Sc4TiN4 (space group I4/m), (100) facet, d_slab = 10.4 Å; HISS (remark: doubtful: it includes the strain energy of another functional's geometry); surface energy: 1.97 J/m²
Fe2PtPd (space group P4/mmm), (110) surface, 5.7 Å film; GGA-PBEsol; surface energy: 2.36 J/m²
Si3C (space group Cmcm), (001) facet, d_slab = 10.0 Å; HSE (remark: doubtful: it includes the strain energy of another functional's geometry); surface energy: 1.58 J/m²
TaSiC2 (space group Cm), (010) facet, d_slab = 8.1 Å; SOGGA (remark: doubtful: it includes the strain energy of another functional's geometry); surface energy: 2.21 J/m²
magnesium hexafluorostannate (MgSnF6) (space group R-3), (11-20) facet, d_slab = 5.3 Å; PET-MAD-S 1.6+D3(BJ) (machine-learned potential) (remark: doubtful: the cells may differ in a second way, such as a distortion that only some of them made, so their differences needn't come from the stated change); surface energy: 0.76 J/m²
CaPtAl4 (space group Cmcm), (110) surface, 12.1 Å film; HISS (remark: doubtful: it includes the strain energy of another functional's geometry); surface energy: 1.36 J/m²
CaIrSn (space group P4/nmm), (100) facet, d_slab = 11.0 Å; r²SCAN; surface energy: 0.93 J/m²
Sn2BiSbTe5 (space group Cm), (010) facet, d_slab = 9.3 Å; rSCAN (remark: doubtful: it includes the strain energy of another functional's geometry); surface energy: 0.22 J/m²
TiAgAl2 (space group P4mm), (110) surface, 4.2 Å film; r²SCAN; surface energy: 1.33 J/m²
Ba2TaAs3 (space group Cmcm), (100) facet, d_slab = 6.4 Å; GGA-PBEsol; surface energy: 0.61 J/m²
AlGeP (space group P3m1), (11-20) facet, d_slab = 9.8 Å; SCAN (remark: doubtful: it includes the strain energy of another functional's geometry); surface energy: 1.10 J/m²
Pd5Au (space group C2/m), (010) surface, 4.1 Å film; GGA-PBEsol; surface energy: 1.96 J/m²